First-principles data

We ran DFT-PBEsol on a neutral H_i center in CsCl-type AlIr (32-atom cell) and found that its largest displacement of a host atom is 0.186 Å. We ran DFT-PBEsol on a neutral O vacancy (next to 1 Ti) in Hf2ZrTiO8 in Pm (24-atom cell) and found that its largest displacement of a host atom is 0.173 Å.